Computed values

DFT-r2SCAN gives In2Ni4LaCa2 in C2/m a Ni–Ni nearest-neighbor distance of 2.49 Å, a nearest-neighbour bond length d(Ni–In) of 2.59 Å, a nearest-neighbour bond length d(La–Ni) of 2.74 Å and a nearest-neighbour bond length d(Ca–Ni) of 2.96 Å.

DFT-r2SCAN predicts that AlTiFe2 in P4/mmm has a σ_abs/V for a small spherical nanoparticle in water at λ = 400–700 nm of 12 μm²/μm³ and a σ_abs/V for a small spherical nanoparticle in water at λ = 700–1350 nm of 5.8 μm²/μm³.

DFT-r2SCAN predicts that LaPtCu2 in R3m has a Cu–Cu nearest-neighbor distance of 2.50 Å, a nearest-neighbour bond length d(Pt–Cu) of 2.55 Å and a nearest-neighbour bond length d(La–Cu) of 2.93 Å.

DFT-r2SCAN predicts that Co2FeB in Pnma has a slope of ln(magnetic moment) vs. ln(volume) of 0.71 and a bulk modulus under hydrostatic loading of 233 GPa.

r2SCAN+rVV10 gives InCaRbCl4 in I4mm a formation enthalpy of -2.11 eV per atom.

r2SCAN+rVV10 predicts that PdPbH2F8 in C2/m has an atomic volume of 12.5 Å³/atom.

DFT-r2SCAN predicts that CsBC2F8 in P21/m has an energy above the ground-state hull of 310 meV/atom, an atomisation energy per atom of 4.58 eV per atom and a crystal density of 2.95 g/cm³.

r2SCAN+U predicts that CeTi2O5 in P-1 has an energy above the ground-state hull of 65 meV/atom and a crystal density of 4.81 g/cm³.

r2SCAN+U predicts that MnLa3O6 in Cmc2_1 has an electron band mass of 16.00 m₀.

DFT-r2SCAN predicts that Gd2FeCoSi2 in P-4m2 has a Gd 5d PDOS per atom integrated over occupied states of 2.3, an E_F-referenced center of mass of the occupied Gd 5d partial DOS of -2.14 eV, a Gd 4f PDOS per atom integrated over occupied states of 7.0, an E_F-referenced center of mass of the occupied Gd 4f partial DOS of -4.94 eV, a Fe 3d PDOS per atom integrated over occupied states of 6.9 and an E_F-referenced center of mass of the occupied Fe 3d partial DOS of -1.95 eV.

DFT-r2SCAN predicts that Al4Cu4La3 in I-43m has an imaginary part of the dielectric constant due to interband transitions at 3 eV of 11 and an imaginary part of the dielectric constant due to interband transitions at 5 eV of 7.4.

DFT-r2SCAN gives Cs4As2O7 in C2 a nearest-neighbour bond length d(As–O) of 1.67 Å and a nearest-neighbour bond length d(Cs–O) of 2.92 Å.

DFT-r2SCAN predicts that Ga4Au5Ca2 in Fmmm has an average QTAIM atomic volume of Ca of 15.3 Å3, an average QTAIM atomic volume of Au of 25.9 Å3 and an average QTAIM atomic volume of Ga of 16.9 Å3.

DFT-r2SCAN predicts that Mo3ThCdO12 in P6_3/m has a ratio of bulk modulus to shear modulus of 1.28, a longitudinal wave speed c_L of 3.85 km s⁻¹, a transverse speed of sound of 2.38 km s⁻¹, a v_m of 2.62 km s⁻¹, a θ_D of 312 K and a κ_L,min of 0.77 W/(m·K).

DFT-r2SCAN gives YMgNi in C2/m a reflectance trough wavelength of 480 nm and a dip reflectivity R_dip of 52 %.

DFT-r2SCAN gives ZnLa2 in Cmcm a L* (CIELAB colour) of 86, a CIELAB a* of -1, a CIE b* of 3 and a CIELAB chroma C* of 3.

DFT-r2SCAN gives Ni5Ca2Si4 in Fmmm a real part of the dielectric function at 633 nm of -2.1 and an ε″(633 nm) of 10.

r2SCAN+rVV10 shifted to the HSE06 gap predicts that C11H16Cl3N3OV in P2_1 has a refractive index along the b axis at 589 nm of 1.67, a refractive index along c* at a wavelength of 589 nm of 1.72 and a refractive index n along [100] at λ = 589 nm of 1.77.

DFT-r2SCAN gives Yb2Pd3Ga9 in C2/c a Ga 4s PDOS per atom integrated over occupied states of 1.0, an E_F-referenced center of mass of the occupied Ga 4s partial DOS of -6.69 eV, a Ga 4p PDOS per atom integrated over occupied states of 2.0 and an E_F-referenced center of mass of the occupied Ga 4p partial DOS of -3.86 eV.

r2SCAN shifted to the HSE06 gap predicts that SbO2F in Pnna has a long-wavelength refractive index of 1.77, a high-frequency dielectric constant ε_∞ of 3.13, a RI at 589 nm of 1.80, an optical birefringence (λ → ∞) of 0.128, a Δn at 589 nm of 0.129 and an Abbe no. of 31.

DFT-r2SCAN predicts that Pt2Pd5Ni2 in C2/m has a nickel 3d density of states at the Fermi energy per eV per nickel atom of 1.07, a palladium 4d density of states at the Fermi energy per eV per palladium atom of 0.90 and a platinum 5d density of states at the Fermi energy per eV per platinum atom of 1.00.

DFT-r2SCAN gives Ca2TeO5 in P2_1/c an electron band mass of 0.63 m₀.

r2SCAN+U gives UCs2OBr5 in I4mm an energy above the ground-state hull of 27 meV/atom and a crystal density of 4.51 g/cm³.

DFT-HSE06 predicts that Ca6Bi3P in C2/m has a calculated band gap of 1.23 eV.

DFT-r2SCAN predicts that Sn4Au3IrBa2 in P-4m2 has an optical reflectivity R at 450 nm of 45 %, an optical reflectivity R at 550 nm of 52 %, an optical reflectivity R at 633 nm of 60 % and an optical reflectivity R at 650 nm of 62 %.

r2SCAN+U+rVV10 gives MnTlIBr2 in P2_1/m a magnetic moment per atom of 0.00 μB/atom.

DFT-r2SCAN gives IrFe2Ge in F-43m an optical reflectivity R at 450 nm of 41 %, an optical reflectivity R at 550 nm of 60 %, an optical reflectivity R at 633 nm of 64 % and an optical reflectivity R at 650 nm of 63 %.

DFT-HSE06 predicts that ordered LiHg0.5Zn0.5F3 in R3 has a calculated direct gap E_g^dir of 4.61 eV, a calculated energy gap including spin-orbit interaction of 4.48 eV and a calculated spin-orbit-corrected direct band-gap energy of 4.48 eV.

DFT-r2SCAN gives AlZn3V12 in Pmmm a principal EFG component V_zz at the Al site of 0.52 ×10²¹ V/m², an EFG asymmetry parameter η at the Al site of 0.55, an Al quadrupolar coupling constant C_Q (absolute value) of 1.85 MHz and a highest-frequency Al NQR line of 0.526 MHz.

DFT-r2SCAN gives CoBaAs2 in Fmm2 a slope of ln(magnetic moment) vs. ln(volume) of 2.32 and a bulk modulus under hydrostatic loading of 55.6 GPa.

DFT-r2SCAN predicts that Ru3La2B5 in C2 has a B–B nearest-neighbor distance of 1.69 Å, a nearest-neighbour bond length d(Ru–B) of 1.96 Å and a nearest-neighbour bond length d(La–B) of 2.71 Å.

DFT-r2SCAN predicts that strontium aluminate in Pnma has a b-axis electron effective mass of 0.31 m₀, a m_e* along c of 1.5 m₀ and an electron effective mass along [100] of 2.0 m₀.